compound & symmetry & case & theory & remark & result \\
\hline
five-coordinate site of α-AlF$_3$(01-12) & - & reaction Al(DME)* + 3 F* → Al vacancy + AlF3(DME)(g) (DME = 1,2-dimethoxyethane) at a top Al atom (originally bonded to 5 F), 1.92 nm² cell & HSE06-D3(BJ)//r2SCAN+rVV10 & not checked against measurements & desorption energy of the etch product 6.04 eV \\
α-quartz silica & P3$_2$21 & defect pair of a Sn atom occupying a Si lattice site and a P atom occupying a Si lattice site, net spin 0 μB at charge +1 and 1 μB at charge 0 & r2SCAN meta-GGA & - & mass-weighted displacement ΔQ between the charge states (+1/0) 6.54 amu^½ Å; largest displacement of an atom between the charge states (+1/0) 0.75 Å \\
Rh in place of one Zr atom 4.3 Å below the Si-terminated ZrSi2(021) surface & - & axes c < a < b & rev-vdW-DF2 & this method missed its lab check on pure metals & substitution energy (Rh taken from solid Rh, Zr returned to solid Zr) 2.61 eV; segregation energy (from the like site 4.6 Å deep, negative if this site is favored) 0.15 eV \\
3C-silicon carbide & F-43m & Au atom occupying a C lattice site, charge +1, no free-carrier scattering & HSE06 (partly with r2SCAN force constants) + T-matrix and Boltzmann transport & the same calculation in r2SCAN missed its lab check on dopants that give free carriers; the defect's scattering is probably a little low; rough, as its electronic state depends on the k-points; the force constants are rough & threshold defect concentration (lowering the lattice thermal conductivity at 300 K by 10%) 2e+18 cm⁻³; threshold defect concentration (lowering the lattice thermal conductivity at 300 K by 50%) 2.7e+19 cm⁻³ \\
amorphous mixed oxide of indium, gallium and zinc in the atomic proportions 1:3:2 & - & Ga atom (bonded to 4 O; 3.28 Å from the defect) at an O vacancy (charge +2; the missing O was bonded to 2 Ga and 1 Zn; nearest metals Ga at 1.9 Å, Zn at 2.6 Å, Ga at 2.6 Å, Ga at 3.3 Å and Zn at 3.4 Å) & HSE06 on r2SCAN geometries & such values missed their lab check; a learned potential made the glass & quadrupole coupling C_Q of ⁷¹Ga -18.9 MHz \\
hexagonal zirconium & P6$_3$/mmc & Cd diffusion by exchange with a vacancy, on Zr's site, paired with a vacancy of Zr & r2SCAN meta-GGA & - & magnetic moment of Cd (at the transition state) 0 μB; relaxation volume (at the transition state) -10.8 Å³; shortest Cd-Zr distance (at the transition state) 2.88 Å \\
Ni(iPr-dad)2 adsorbed on Ni/Si-terminated NiSi(111) precovered with 3.9 I per nm² & - & 1.54 nm² cell, iPr-dad: 1,4-diisopropyl-1,4-diazabutadiene & rev-vdW-DF2 & - & net Bader charge on the adsorbate 0.33 e; work function change on adsorption -1.13 eV; highest harmonic wavenumber of the adsorbate 3098 cm-1 \\
cubic carbon & Fd-3m & defect pair of interstitial H and Mg at a substitutional site, charge 0, spin 1/2, about Cs symmetry, nucleus: C with 4 C at 1.47 to 1.56 Å, 1.47 Å from the atom with the most spin, mean of 2 alike & HSE06 hybrid DFT & - & principal ¹³C hyperfine value (smallest in size) -7.26 MHz; principal ¹³C hyperfine value (middle in size) -12.7 MHz; principal ¹³C hyperfine value (largest in size) -14.1 MHz; core-polarization part of the isotropic ¹³C hyperfine coupling -0.55 MHz \\